First-principles data

* pristine (101̄0) facet of Ru, ordered monolayer of the thiol C12H26S (R-SH → RS* + ½ H2, R = dodecyl), molecules packed at 3.49 per nm², 2 to a cell: optB88-vdW on rev-vdW-DF2 geometries (remark: not checked against measurements) reaction energy per molecule (from the uncoated surface and the gas, negative if favourable) -3.60 eV
* hydroxylated hexagonal La₂O₃(0001) (10.0 OH/nm²), Zr atom (in C6H16N2Zr; bonded to 2 N, and to 3 O of the surface) of the adsorbed product of the step O-H* + O-Zr(NEtMe)3* → (O)2Zr(NEtMe)2* + HNEtMe (earlier: Zr(NEtMe)4 binds at O-H and loses NEtMe as HNEtMe), 0.83 nm⁻² coverage: PBEsol ΔSCF on r²SCAN+rVV10 geometries (remark: not checked against measurements; one of several forms of this termination; the surface is metastable, as it has a lower form; the product may have lower forms; a little less sure, as it converged slowly; less sure for a transition metal in a compound) core-level Zr 3d5/2 binding-energy shift (relative to Zr bonded to 4 N in gaseous Zr(NEtMe)4) -1.46 eV
* the reaction Hf(NH2)CpCl* → HfCpCl* + NH2* on Hf/N-terminated HfN(100): harmonic transition-state theory on optB88-vdW//rev-vdW-DF2 (remark: the same calculation in rev-vdW-DF2 missed its lab check on barriers) log10 of the forward rate constant in s⁻¹ (200 °C) 2.5, log10 of the forward rate constant in s⁻¹ (300 °C) 4.3, log10 of the forward rate constant in s⁻¹ (400 °C) 5.5, log10 of the backward rate constant in s⁻¹ (300 °C, per site at unit coverages) 9.5
* yttrium-doped ZrO₂ in the polar Pca2_1 phase, Y on 12.5% of cation sites with compensating V_O on 3.12% of O sites, (001) thin film under 0% epitaxial strain, equal biaxial, one Zr₂₈Y₄O₆₂ SQS supercell, single-domain, Cartesian 1 along the longest lattice vector of the polar cell, 3 along +P with fluorite as the zero of polarization: DFT (LDA) (remark: not checked against measurements; a more distorted form of the stress-free polar phase is lower) elastic constant C44 68 GPa, elastic constant C55 67 GPa, elastic constant C66 100 GPa